Calculated properties

N2Si(001) slab [Pa-3], 8.9 Å film / r²SCAN / IP 6.11 eV
AsIn3NP [Cm], substitutional O impurity at the P site (OP) (site 1 of 2), 1 in 6 / PBEsol / substitution energy E_sub -1.50 eV
As4Ga3In [Amm2] / HSE06 / formation energy from the elements -0.34 eV atom⁻¹
S2Te4Zr3 [P3m1], substitutional Se impurity at the S site (SeS) (site 1 of 2), 12.5% Se / r2SCAN+D3(BJ) / a-axis lattice constant 3.879 Å / c lattice constant 19.52 Å / ⟨d⟩ from the doped site to its 3 NNs 2.688 Å / atomic volume change ΔΩ/Ω_0 0.518 %